| compound | space group | method | remark | bulk over shear modulus | longitudinal sound speed [km/s] | transverse sound speed [km/s] | mean sound speed [km/s] | Debye temperature [K] | minimum lattice thermal conductivity [W/(m K)] |
|---|---|---|---|---|---|---|---|---|---|
| In2TeS5 | P1 | r2SCAN+rVV10 | - | 2.18 | 3.05 | 1.63 | 1.82 | 179 | 0.38 |
| SrCa2Ag | Cmcm | r²SCAN | metallic, and in good metals electrons carry most of the heat | 3.10 | 3.12 | 1.48 | 1.67 | 149 | 0.31 |
| TiVZn | P21/m | r²SCAN | metallic, and in good metals electrons carry most of the heat | 1.74 | 5.72 | 3.27 | 3.63 | 438 | 1.1 |
| V3W3Ge2 | R32 | r²SCAN | metallic, and in good metals electrons carry most of the heat | 1.79 | 5.85 | 3.31 | 3.68 | 453 | 1.2 |
| MgAg6Ga2 | C2/m | r²SCAN | metallic, and in good metals electrons carry most of the heat | 4.41 | 3.66 | 1.53 | 1.73 | 199 | 0.56 |
| C6H6Li2O6 | C2/m | r2SCAN+rVV10 | - | 2.26 | 5.94 | 3.14 | 3.51 | 507 | 1.6 |
| Cu2NiMn3O8 | R-3m | r2SCAN+U | - | 2.98 | 6.68 | 3.22 | 3.62 | 497 | 1.6 |
| Ba4CaMn2MoO12 | R3m | r2SCAN+U | - | 3.58 | 4.93 | 2.22 | 2.51 | 307 | 0.88 |
| BaCu5ZnP2 | P4/mmm | r²SCAN | metallic, and in good metals electrons carry most of the heat | 2.38 | 4.46 | 2.32 | 2.59 | 305 | 0.79 |
| ScWMo | Imma | r²SCAN | metallic, and in good metals electrons carry most of the heat | 2.92 | 5.15 | 2.50 | 2.81 | 317 | 0.81 |
| ThCr2Si2-type PrNi2As2 | - | r²SCAN | metallic, and in good metals electrons carry most of the heat | 2.05 | 4.78 | 2.60 | 2.90 | 337 | 0.84 |
| CoCrTe4 | P2/m | r2SCAN+rVV10 | metallic, and in good metals electrons carry most of the heat | 2.58 | 3.11 | 1.57 | 1.76 | 181 | 0.42 |